DFT results

Compound  Symmetry  System  Theory  Remark  Fault energy per unit area [mJ/m²]
Rh  #225  intrinsic SF on (111), biaxially compressed by 2% in the plane  LDA on r²SCAN geometries  not checked against measurements  253
Al$_3$Sc intermetallic  #221  extrinsic superlattice stacking fault on (111), two neighbouring planes each slipped by 1/3[$\bar{1}$$\bar{1}$2]  RPBE on r²SCAN geometries  the same calculation in r2SCAN missed its lab check  128
gallium nitride GaN  #186  deformation-type intrinsic stacking fault (I2) on (0001), biaxially compressed by 2% in the plane  DFT-r2SCAN  not checked against measurements  46.6
Ge  #227  (111) CTB, ε$_{zz}$ = −3% (z ∥ plane normal), enthalpy at the corresponding fixed σ$_{zz}$  PBEsol on r²SCAN geometries  not checked against measurements  40.7
SiC  #216  (110) APB, offset in-plane from the ideal structure, biaxially tensile-strained by 2% parallel to the plane  PBEsol on r²SCAN geometries  not checked against measurements  1854
InAs  F-43m  coherent twin boundary on (111), a rotation twin, with 10×10²⁰ free holes per cm³  DFT-r2SCAN  not checked against measurements  14.6
beryllium oxide BeO  #186  deformation-type intrinsic stacking fault (I2) on (0001), ε$_{zz}$ = −3% (z ∥ plane normal), enthalpy at the corresponding fixed σ$_{zz}$  HSE06 on r²SCAN geometries  not checked against measurements  116
Pd  #225  intrinsic SF on (111), 3% out-of-plane tensile strain, with work against the resulting constant stress counted in the energy  DFT-r2SCAN  not checked against measurements  124
aluminum antimonide AlSb  #216  intrinsic SF on (111), 10×10²⁰ e⁻/cm³ in the conduction band  HSE06 on r²SCAN geometries  not checked against measurements; the cell has little or no gap  18.3
Be  P63/mmc  inclusion of four cubically stacked layers on (0001), both faces together  LDA on r²SCAN geometries  not checked against measurements  1065
aluminum nitride AlN  #186  (11$\bar{2}$0) prismatic stacking fault, R = 1/2[1$\bar{1}$01]  HSE06 on r²SCAN geometries  not checked against measurements  1100
Si  Fd-3m  coherent twin boundary on (111), under 3% compressive strain along the plane's normal, counting the work against that constant stress  LDA on r²SCAN geometries  not checked against measurements  18.4
GaSb  F-43m  inclusion of four hexagonally stacked layers on (111), both faces together  PBEsol on r²SCAN geometries  not checked against measurements  93.4
beryllium telluride BeTe  #216  (111) CTB, ortho-twin  HSE06 on r²SCAN geometries  not checked against measurements  11.5
cadmium telluride CdTe  #216  intrinsic SF on (111)  HSE06 on r²SCAN geometries  -  9.2
Ir  #225  intrinsic SF on (111), ε$_{zz}$ = −3% (z ∥ plane normal), enthalpy at the corresponding fixed σ$_{zz}$  LDA on r²SCAN geometries  not checked against measurements  400